HSE06 predicts that P on O's site in beta-Ga2O3 (C2/m) (charge 0, spin 1/2, on the O site with 3 Ga at a mean 1.91 Å, about Cs symmetry, nucleus: O with 3 Ga at 1.85 to 1.95 Å, 2.83 Å from the atom with the most spin, mean of 2 alike) (remark: this charge is never the stable one) has an isotropic ¹⁷O hyperfine constant A_iso of -34.8 MHz, an axial component of the ¹⁷O hyperfine tensor, (A∥ − A_iso)/2 of -8.68 MHz, a ¹⁷O nuclear quadrupole coupling e²Qq/h of 5.29 MHz, an electric field gradient asymmetry parameter of 0.43, a Voronoi atomic spin population ρ of 0.057 electrons and a local s-channel spin population (PAW-sphere projection) of 0.004 electrons. r²SCAN on HSE06 geometries predicts that the fluorine-tin pair (F_O–Sn_Si) in alpha-quartz silicon dioxide (charge 0, spin 1/2, about C1 symmetry, nucleus: O with 2 Si at 1.62 to 1.63 Å, 2.75 Å from the atom with the most spin) (remark: in a test radical the isotropic part was over 25% off the all-electron value) has an isotropic ¹⁷O hyperfine constant A_iso of -79.4 MHz and an axial component of the ¹⁷O hyperfine tensor, (A∥ − A_iso)/2 of -10.2 MHz. PBEsol on HSE06 geometries gives silver at the gallium position (Ag_Ga) in monoclinic IGZO (P2/m) (Ga and Zn ordered in rows, charge +1, spin 1/2, about Cs symmetry, nucleus: O with 2 Ga at 1.89 to 1.91 Å and 1 Zn at 2.02 Å, 2.62 Å from the atom with the most spin, mean of 2 alike) an isotropic ¹⁷O hyperfine constant A_iso of -1.81 MHz, an axial component of the ¹⁷O hyperfine tensor, (A∥ − A_iso)/2 of -7.21 MHz, a ¹⁷O nuclear quadrupole coupling e²Qq/h of 4.25 MHz and a Voronoi atomic spin population ρ of 0.044 electrons. HSE06 predicts that the vacancy-hydrogen pair (V_O–H_i) in monoclinic zirconium dioxide (charge -2, spin 1/2, on the O site with 4 Zr at a mean 2.21 Å, about C1 symmetry, nucleus: O with 4 Zr at 2.13 to 2.29 Å, 2.29 Å from the atom with the most spin) has an isotropic ¹⁷O hyperfine constant A_iso of -3.67 MHz, an axial component of the ¹⁷O hyperfine tensor, (A∥ − A_iso)/2 of -3.03 MHz, a ¹⁷O nuclear quadrupole coupling e²Qq/h of -0.53 MHz, an electric field gradient asymmetry parameter of 0.68, a Voronoi atomic spin population ρ of 0.041 electrons and a site-projected net spin of p character (PAW sphere) of 0.007 electrons.